First-principles data

GaSe (space group I4/mmm, No. 139) by PBEsol -> density of states within about 0.2 eV of the Fermi energy 0.217 states/eV per atom, avg. Fermi velocity vF 4.521 10⁵ m/s
C7H7ClO4 (space group P-1) by r2SCAN+D3(BJ) -> calculated Eg^dir 3.043 eV
CoNi2Zn (space group P4/mmm) by PBEsol -> lowest Γ-point phonon frequency excluding acoustic modes (imaginary reported as negative) 146.8 cm-1
Sc2NAs (space group R-3m, No. 166) by MACE-MPA-0 (machine-learned potential) -> bulk modulus 128 GPa
BaIrSn (space group P4/nmm, No. 129), fixed BaIrGe cell by r²SCAN -> average nearest-neighbor distance ⟨dNN⟩ 2.862 Å, mean Sn-site bond distance (CN = 4) 2.605 Å
WMoRe2Te8 (space group Imm2) by SG4 (remark: doubtful: it includes the strain energy of another functional's geometry) -> ΔEf 0.01 eV/atom
WAs2 (space group C2/m, No. 12), under biaxial strain of +0.8% in the (001) plane by PET-OMAD-S (machine-learned potential) -> volume per atom 16.9 Å3/atom
rutile SnO2 (space group P4_2/mnm, No. 136), under biaxial strain of -0.75% in the (100) plane by TASK -> effective mass of electrons 0.26 mₑ [measured: unstrained SnO2 (P42/mnm): electron mass 0.3 m_e (density-of-states)]
IrCo2 (space group Fd-3m, No. 227) by BEEF-vdW -> calculated electronic band gap 0.00 eV
Nb2CoCu (space group I4/mmm, No. 139) by r²SCAN -> volume per atom 14.4 Å3/atom
Ti2N2Te (space group P-3m1, No. 164) by PBEsol -> volume per atom 13.9 Å3/atom
Ru3CuGa4 (space group R-3m, No. 166), pressure: 12 GPa by r²SCAN -> calculated electronic band gap 0.00 eV
MgMnSe2 (space group P-4m2, No. 115), under biaxial strain of +2% in the (001) plane, other dimensions fixed by mTASK -> hole conductivity effective mass (directional harmonic mean) 0.520 mₑ
Fe3AlInSi3 (space group P-1, No. 2), under biaxial strain of -1% in the (001) plane by HSE06 -> lattice parameter a 4.521 Å, cell parameter along the b axis 6.348 Å, unit-cell parameter c 7.646 Å, mass density 6.586 g/cm3, average nearest-neighbor distance ⟨dNN⟩ 2.296 Å, minimum distance from Fe to its nearest neighbors 2.204 Å
HfAg3 (space group P4/nmm, No. 129) by revTPSS (remark: doubtful: it includes the strain energy of another functional's geometry) -> ΔEf -0.02 eV/atom
BaAg2GeSSe3 (space group P1) by LAK -> effective mass of electrons 0.24 mₑ
ordered MoSn0.5Si0.5 (space group R3m, No. 160) by PET-OMat-S (machine-learned potential) -> volume per atom 16.9 Å3/atom
ordered CdSe0.5Te0.5 (space group P3m1, No. 156) by PBEsol -> ΔEf -0.46 eV/atom
In8Al2P8BiSb (space group Pm), -2% biaxial strain in the (010) plane by HSE12s -> calculated electronic band gap 0.60 eV
SrPdFeAs2 (space group F222), +0.8% uniaxial strain along [001] by PBEsol -> lattice parameter a 5.846 Å, cell parameter along the b axis 5.853 Å, unit-cell parameter c 11.27 Å, mass density 6.884 g/cm3, average nearest-neighbor distance ⟨dNN⟩ 2.615 Å, minimum distance from Sr to its nearest neighbors 3.291 Å
HfN (space group P6_3/mmc, No. 194), initial structure: P63/mmc by RPA@r2SCAN -> ΔEf -1.75 eV/atom [measured: HfN (Fm-3m): formation enthalpy -369.3 kJ/mol (298 K)]
Cu2Cr3TaS8 (space group R-3m, No. 166) by WC (remark: not the ground state) -> net magnetic moment μ 0.62 μ_B/atom
NiRhCu3 (space group Imm2, No. 44) by HSE06 (remark: doubtful: it includes the strain energy of another functional's geometry) -> ΔEf 0.09 eV/atom
IrPt2PdSi4 (space group Pm), +2% biaxial strain in the (010) plane, other dimensions held by r2SCAN+rVV10 -> density of states within about 0.2 eV of the Fermi energy 0.226 states/eV per atom
W5Te8 (space group C2/m), +0.75% uniaxial strain along [001] by PBEsol -> density of states within about 0.4 eV of the Fermi energy 0.570 states/eV per atom, strain energy 0.543 meV per atom, longitudinal stress in uniaxial tension (+) or compression (−) 0.941 GPa
WIr5Al4 (space group P4/mmm, No. 123) by PBEsol (remark: without LO-TO splitting) -> maximum zone-center phonon frequency (no LO-TO splitting) 442 cm-1
NaCaLaBr6 (space group P3, No. 143), fixed NaSrLaBr6 cell by vdW-DF2 -> calculated electronic band gap 2.85 eV
CaMgCo2Si2 (space group P-3m1, No. 164), pressure: 3 GPa by SCAN+rVV10 -> calculated electronic band gap 0.00 eV
NbRuCo4 (space group F-43m, No. 216), under biaxial strain of +1.5% in the (111) plane by TM -> net magnetic moment μ 1.09 μ_B/atom
CaLaPt2Si4 (space group Amm2, No. 38), fixed CaLaNi2Si4 cell by r²SCAN -> average nearest-neighbor distance ⟨dNN⟩ 2.534 Å, mean Pt-site bond distance (CN = 5) 2.378 Å
Zn2NF (space group Fd-3m, No. 227) by r²SCAN -> ΔEf -0.86 eV/atom
C10H4F2O2S (space group Pnma), at 3 GPa by r2SCAN+D3(BJ) -> effective mass of electrons 2.10 mₑ